r²SCAN+rVV10 predicts that a top Al atom (originally bonded to 6 F) carrying 3 CF3COO (the surface has 3 F fewer) on 6-coordinate surface site on α-AlF3(01-12) (1.92 nm² cell) (remark: a state may be metastable) has a Bader charge of the Al atom of 2.64 e, a total Bader charge of the ligands of -2.59 e, an outward displacement of the Al atom of 0.06 Å, a length of the Al atom's shortest bond to the surface of 1.79 Å and a number of the Al atom's remaining bonds to the surface of 3.